Simulation summary

Crystal, Space group, System, Functional, Remark, Result
γ-tin nitride, -, -, DFT-PBEsol, -, cell volume per atom 13.2 Å3/atom
Ni2AuZn, "P4/mmm, no. 123", -, DFT-HSE06, doubtful: the cell isn't fully relaxed, cell volume per atom 13.6 Å3/atom
Rb2AgRhCl6, -, "thin film exposing the (10-10) face, around 12 Å in thickness, indices relative to the ordered structure's axes", DFT-r2SCAN, -, ionization energy 5.10 eV
Pb2HgF6, "Immm, no. 71", -, DFT-HSE06, -, unit cell dimension a 4.166 Å; unit-cell parameter b 5.798 Å; c 12.26 Å; D_calc 8.176 g/cm^3; average nearest-neighbor distance 2.426 Å; shortest interatomic contact 2.380 Å
Sn2HgS3, "I4/mmm, no. 139", "neutral missing Hg atom (v(Hg)), 30-atom supercell", vdW-DF-C09, -, density of states within about 0.4 eV of the Fermi energy 0.246 states/eV per atom
CsNaCd2Sb2, "P-3m1, no. 164", "(11-20)-oriented surface, 9.7 Å slab", r²SCAN+D3(BJ)-ATM, -, surface energy σ 0.38 J/m²
NbPt3Al2, "P4/mmm, no. 123", -, DFT-PBEsol, -, cell volume per atom 14.8 Å3/atom
Y2ZnMnO6, "C2/m, no. 12", "Fe substitutional on Mn (Fe(Mn)), 1 of 4 replaced", DFT-r2SCAN, doubtful, calculated largest energy gap near the Fermi level 0.669 eV